Calculated properties

Ca3RhAg [No. 69] by r2SCAN meta-GGA → real permittivity ε′ at 633 nm -6.6, ε2 at 633 nm 11
MgZrPtAg [No. 216] by r2SCAN meta-GGA → real permittivity ε′ at 633 nm -1.2, ε2 at 633 nm 15
FeNiRh2 [No. 123] by r2SCAN meta-GGA → real permittivity ε′ at 633 nm -12, ε2 at 633 nm 36
bcc elemental magnesium by r2SCAN meta-GGA → real permittivity ε′ at 633 nm -30, ε2 at 633 nm 7.4
Mg2NiIn [No. 123] by r2SCAN meta-GGA → real permittivity ε′ at 633 nm -14, ε2 at 633 nm 19
Pd8In2Sb [No. 12] by r2SCAN meta-GGA → real permittivity ε′ at 633 nm -6.2, ε2 at 633 nm 14
Ca5Pd2Pt [No. 140] by r2SCAN meta-GGA → real permittivity ε′ at 633 nm -6.9, ε2 at 633 nm 12
NbW5Mo4 [No. 123] by r2SCAN meta-GGA → real permittivity ε′ at 633 nm 0.02, ε2 at 633 nm 29